Simulation summary

crystal & symmetry & system & method & remark & result \\
\hline
Sc2FeVO6 & R3 & -2.4% biaxial strain in the (0001) plane, other dimensions held & DFT (r2SCAN) & doubtful: the run may have ended in a false, metastable or unconverged electronic or spin state & average nearest-neighbor distance 1.952 Å; minimum distance from O to its nearest neighbors 1.925 Å; maximum first-shell bond length around oxygen 2.158 Å \\
orthorhombic Mg$_{6}$CuGa & #38 & strained +1.5% in shear between [100] and [010] & DFT (r2SCAN) & - & average nearest-neighbor distance 2.938 Å; minimum distance from Ga to its nearest neighbors 2.954 Å; maximum first-shell bond length around gallium 3.119 Å \\
2H-NbSe$_{2}$ & #194 & +4.5% strain along the [1-100] axis, no transverse cell relaxation & r2SCAN+D3(BJ) & - & average nearest-neighbor distance 2.610 Å; minimum distance from Se to its nearest neighbors 2.610 Å; maximum first-shell bond length around selenium 2.637 Å \\
orthorhombic Sr$_{2}$CdBi$_{2}$ & #36 & fixed Sr$_{2}$MgBi$_{2}$ cell & DFT-PBEsol & - & average nearest-neighbor distance 3.113 Å; mean distance between the cadmium site and the 4 closest atoms 2.997 Å \\